Calculated properties

ScAlO3 [Cm, #8]; r²SCAN+D3(BJ) (remark: doubtful: it includes the strain energy of another functional's geometry); enthalpy of formation -3.48 eV per atom
ZrTi3Si4 [Pm, #6]; rSCAN (remark: doubtful: it includes the strain energy of another functional's geometry); enthalpy of formation -0.83 eV per atom
CsCl-type LiAu [Pm-3m]; DFT (PBE); enthalpy of formation -0.55 eV per atom
Mn3Ag2Cu5 [P4/mmm, #123]; DFT-LDA (remark: doubtful: it includes the strain energy of another functional's geometry); enthalpy of formation 0.31 eV per atom